{"formula": "Cu4TiTe4", "sg": "I-42m", "xc": "r2SCAN, Reuss's bound at 300 K", "B_R (300 K, r2SCAN) [GPa]": 53.0}
{"formula": "Sc4CSb2", "sg": "I4/mmm", "xc": "r2SCAN, with independent particles", "extinction coefficient k of the film at 365 nm": 2.03, "real part of the film's complex refractive index at 365 nm": 2.97}
{"formula": "Be2InSbN4", "sg": "Pmn21", "xc": "r²SCAN", "ρ [g cm⁻³]": 5.83, "formation energy with respect to competing phases [meV per atom]": 189, "cohesive energy (E_coh) [eV atom⁻¹]": 4.35}
{"formula": "MoAs14O24", "sg": "P1", "xc": "r²SCAN", "conduction-band effective mass [m0]": 29.45}
{"formula": "TiMoS3", "sg": "P21/m", "xc": "r²SCAN", "cell volume per atom [Å³/atom]": 17.0}
{"formula": "orthorhombic strontium tin oxide", "sg": "Pnma", "experiment": "optical gap = 3.88 eV (298 K, direct allowed transition, undoped, UV-visible absorption)", "xc": "HISS", "theoretical E_g (HISS) [eV]": 4.54, "theoretical HISS minimum direct gap minus fundamental gap [eV]": 0.04}
{"formula": "TcSi", "sg": "P213", "xc": "r²SCAN", "E_f [eV atom⁻¹]": -0.52}
{"formula": "La2HgO2", "sg": "I4/mmm", "xc": "r²SCAN", "cell volume per atom [Å³/atom]": 22.3}
{"formula": "Laves phase KBi2", "case": "(110)-oriented surface", "xc": "r2SCAN+rVV10", "γ_surf [J/m²]": 0.39}
{"formula": "Be2Si2Sb3P", "sg": "C2", "xc": "an optimally tuned hybrid with spin-orbit coupling", "theoretical bandgap [eV]": 0.98}
{"formula": "Sc2Al", "sg": "P63/mmc", "xc": "r²SCAN", "modulus of rigidity (G) [GPa]": 51, "Young's modulus (Y) [GPa]": 125}
{"formula": "LaMg2Bi2", "sg": "P-3m1", "case": "wavelength: 633, thickness: 10", "xc": "GGA-PBEsol", "b* value": 1, "chroma C*": 2, "solar absorptance of a flat surface [%]": 55, "T_vis (daylight, 10 nm thick film) [%]": 26, "spectral width of the hyperbolic region [eV]": 0.30, "polarised reflectance contrast ΔR at 633 nm [points]": 5}
{"formula": "Ag2InBS4", "sg": "I-4", "case": "(101)-oriented surface", "xc": "r²SCAN", "γ_surf [J/m²]": 0.31}
{"formula": "trizinc diantimonide", "sg": "P-4m2", "experiment": "Zn3Sb2 (phase not stated): formation enthalpy = -30.5 kJ/mol (298 K)", "xc": "r²SCAN", "E_f [eV atom⁻¹]": -0.01}
{"formula": "BaSrO2", "sg": "R-3m", "xc": "r2SCANh", "net magnetic moment μ [μB per atom]": 0.00}
{"formula": "Mg6GaGe2", "sg": "Immm", "case": "wavelength: 1240, thickness: 10", "xc": "r2SCAN+rVV10", "lowest of the three principal plasma energies [eV]": 3.12, "principal plasma energy ratio ħω_p,mid/ħω_p,max": 0.89, "energy width ΔE of the transparent range above the lowest plasmon resonance [eV]": 0.00, "R(1240 nm) [%]": 52, "Q_LSP (−ε′/ε″) at 1240 nm": 0.69, "lightness index L*": 72}
{"formula": "Li2MgTiO4", "sg": "I-4m2", "xc": "r²SCAN", "ion-clamped dielectric constant (r²SCAN)": 4.44}
{"formula": "Ba2ZnSb2", "sg": "Ibam", "xc": "AMSET without the carriers' screening of phonons (r2SCAN's bands fitted to HSE06's, with spin-orbit coupling)", "polar optical phonon (POP) fraction of intrinsic electron scattering at 600 K [%]": 96, "best-to-worst-axis S²σ ratio at 600 K from AMSET, at the electron concentration that maximizes the best-axis S²σ": 1.4, "AMSET-calculated best-axis power factor (PF) at 600 K, maximized over electron concentration [μW/(cm K²)]": 13.0, "n-type electrical conductivity from AMSET at a carrier density of 10¹⁹ cm⁻³ and T = 600 K [S/cm]": 15, "μ_n from AMSET at 600 K and 10¹⁹ electrons/cm³ [cm² V⁻¹ s⁻¹]": 9}
{"formula": "Bi2In2Se5", "sg": "P-3m1", "xc": "r2SCAN+rVV10", "E_f [eV atom⁻¹]": -0.53}
{"formula": "NiVO4", "sg": "C2/m", "case": "temperature: 300", "xc": "HSE", "τ_4ph⁻¹/τ_tot⁻¹ for heat-carrying phonons at T = 300 K (HSE06, Boltzmann equation) [%]": 9.0, "phonon mean free path at 50% cumulative lattice thermal conductivity at 300 K (BTE, HSE06) [nm]": 65.3}
{"formula": "CaH2P2O7", "sg": "C2/c", "xc": "r2SCAN+rVV10", "bulk elastic modulus [GPa]": 53}
{"formula": "Ba4ZnO", "sg": "Immm", "xc": "r²SCAN", "E_f [eV atom⁻¹]": -0.89}
{"formula": "Ti2GeN", "sg": "P63/mmc", "xc": "linear response in r2SCAN", "λ_ep": 0.46}
{"formula": "cubic BaVO3", "xc": "r²SCAN", "E_f [eV atom⁻¹]": -2.96}
{"formula": "RaCaCrF7", "sg": "P21/c", "case": "(100)-oriented surface, nonmagnetic calculation", "xc": "r2SCAN+U", "γ_surf [J/m²]": 0.52}
{"formula": "In2Te2S", "sg": "Cc", "case": "temperature: 300", "xc": "r2SCAN+rVV10", "maximum directional lattice thermal conductivity at 300 K from the Boltzmann transport equation with r2SCAN [W/(m K)]": 2.92, "isotope-pure κ_ph at T = 300 K, averaged over directions (BTE, r2SCAN) [W/(m K)]": 2.22, "r2SCAN BTE 4ph share of heat-carrying phonon scattering at T = 300 K [%]": 13.5, "Λ_50 at 300 K (phonon BTE, r2SCAN) [nm]": 53.2, "lattice thermal conductivity along the a axis at 300 K from the Boltzmann transport equation with r2SCAN [W/(m K)]": 2.63, "lattice thermal cond. κ_latt ∥ b (T = 300 K, r2SCAN, Boltzmann eq.) [W/(m K)]": 1.60}
{"formula": "aluminium orthophosphate", "sg": "I-4", "xc": "HSE", "theoretical min. direct gap [eV]": 7.81}
{"formula": "Cs2CuCrS4", "sg": "Fddd", "xc": "r2SCAN, for the best-conducting or the mean polarisation", "lowest plasmon energy for the most conductive or the average polarisation [eV]": 0.64}
{"formula": "NaBaSbSe3", "sg": "P21/c", "xc": "HSE06, with r2SCAN's spin-orbit correction", "theoretical photodiode E_g [eV]": 2.21}
{"formula": "lithium hexahydridoplatinate(IV)", "sg": "Fm-3m", "xc": "r²SCAN", "E_f [eV atom⁻¹]": -0.42}
{"formula": "Sc3AsTe", "sg": "P21/m", "xc": "r2SCAN+rVV10", "bulk elastic modulus [GPa]": 77}
{"formula": "ZnIn2SnP4", "sg": "I-42m", "xc": "DD-RSH-CAM with spin-orbit coupling", "theoretical bandgap [eV]": 1.49}